Computed values

Si–N bond cleavage by HF at Si(OH)₂-NH in the Si(OH)₂NH(SiH₂NH)₂ ring (silicon nitride cluster model) in aqueous solution, associative pathway, 3 additional explicit waters, etchant concentration 1 mol/L by r2SCAN-D4/SMD//B3LYP-D4 (remark: this method missed its lab check; ωB97M-V's Si-N barriers are far below those from measured etch rates) → Gibbs free energy barrier at 25 °C (largest rise from the reactants or any preceding minimum) 36.0 kJ mol⁻¹, decadic logarithm of the Eyring–Polanyi rate per bond in s⁻¹ at 25 °C with etchant at 1 mol dm⁻³ 6.5
InP (No. 216), 1/6[11-2](111) slip, glide set, ε_zz = −3% with z normal to the slip plane, energies as enthalpies at the resulting constant σ_zz by LDA on r2SCAN geometries (remark: not checked against measurements) → unstable stacking fault energy γ_usf with relaxation only normal to the slip plane 1291 mJ/m², GSFE at full slip (normal relaxation only) 29.7 mJ/m²
amorphous Si₂N₂O with surface coverages of 1.7 nm⁻² for NH₂, 3.4 nm⁻² for OH and 3.4 nm⁻² for NH, reaction O-H* + HfCl4 → O-HfCl3* + HCl at a full inhibitor layer of (dimethylamino)trimethylsilane (bound by SiMe3(NMe2) + H* → SiC3H9* + C2H7N; 2.5 per nm²), less one molecule per cell,, lateral cell area 1.18 nm², under 10 Pa of gas by transition-state theory on HSE06-D3(BJ)//r2SCAN+rVV10 (remark: not checked against measurements; its edge-sharing tetrahedra may be unusually reactive; no saddle was found; one patch of a glass that a learned potential made; the products lie above the transition state; the slab has a lower form; with estimated vibrations) → base-10 logarithm of the per-site net rate in s⁻¹ at 150 °C, assuming no competing reactions 4.2, base-10 logarithm of the per-site net rate in s⁻¹ at 250 °C, assuming no competing reactions 4.1, base-10 logarithm of the per-site net rate in s⁻¹ at 350 °C, assuming no competing reactions 3.8
free pair of neutral krypton and tantalum atoms, lowest state identified, spin-unrestricted SCF by scalar-relativistic Hartree-Fock (remark: unlike r2SCAN's) → twice the total spin projection (2S_z) at 3 Å 5